Simulation summary

B3LYP gives In2GaAlAs4 [R3m] a theoretical band gap of 0.9 eV.
r²SCAN+rVV10 gives TiZrSr2O6 [I4/m, #87] (at 4 GPa) a theoretical band gap of 3.2 eV.
HSEsol predicts that Nb2AgNaO6 [R3, #146] has a theoretical band gap of 3.3 eV.
DFT (r2SCAN) gives SiGe [Cm, #8] a theoretical band gap of 0.7 eV. Measurements on Si0.5Ge0.5 (alloy, amorphous) find an optical gap of 1.45 eV (film, hydrogenated a-Si,Ge:H, about 50 at.% Ge, glow discharge, Tauc plot).
DFT (r2SCAN) predicts that germanium-I (at 3 GPa) has a theoretical band gap of 0.4 eV.
DFT-PBE predicts that Sc2SeTe2 [R-3m, #166] has a theoretical band gap of 0.0 eV.
HSE06@PBE gives SnZnO2 [P4mm] a theoretical band gap of 2.2 eV.
HSE06@PBE gives Bi2SeTe2 [R3m, #160] a theoretical band gap of 0.8 eV. Measurements on Bi2SeTe2 (R-3m) find a band gap of 0.3 eV.
vdW-DF-cx gives Ag6Mg [I4/mmm, #139] (-0.5% uniaxial strain along [100]) a theoretical band gap of 0.0 eV.
DFT-PBE predicts that In2GaAlP4 [P1] (Cm order with 54% unlike pairs) has a theoretical band gap of 1.1 eV. Experimentally, Al0.25Ga0.25In0.5P (alloy, F-43m) has a band gap of 2.25 eV (disordered alloy, at direct-indirect crossover composition).
DFT (LDA) predicts that AlAgMn2 [P4/mmm, #123] (no spin) has a theoretical band gap of 0.0 eV.
HSE06@PBE predicts that matlockite-type bismuth(III) oxyiodide has a theoretical band gap of 2.3 eV. When it is measured, the band gap is 1.79 eV (matlockite (PbFCl) type).
PBE+D3(BJ) predicts that V4HfS5Se5 [P3m1, #156] has a theoretical band gap of 0.0 eV.
vdW-DF-C09 predicts that InAg2 [P6_3/mmc, #194] has a theoretical band gap of 0.0 eV.
HSE06@PBE gives AlGaInSb3 [Imm2, #44] (+3% shear strain between [010] and [100]) a theoretical band gap of 0.8 eV.
MS2 predicts that Zr4TaC5 [I4/mmm] has a theoretical band gap of 0.0 eV.